First-principles data

CaN$_{2}$O$_{4}$SrTa$_{2}$ (space group Pm, No. 6) by GGA-PBEsol -> bulk modulus B 162 GPa
NbRhAu (space group I4mm), (110) surface, 4.7 Å film by r²SCAN -> nearest-neighbor distance averaged over all atoms 2.518 Å, separation of the film's two opposite outermost atomic planes 2.713 Å, min. internuclear distance 2.401 Å
As$_{2}$BGa(11$\bar{2}$0) slab (space group P3m1, No. 156), film thickness 14.6 Å by mTASK -> IP 4.3 eV
Ge$_{2}$InN$_{8}$Y$_{3}$Zn$_{2}$ (space group C2, No. 5) by r²SCAN -> mean separation ⟨d⟩ between yttrium and its 4 closest neighbors 2.224 Å, mean separation ⟨d⟩ between indium and its 4 closest neighbors 2.160 Å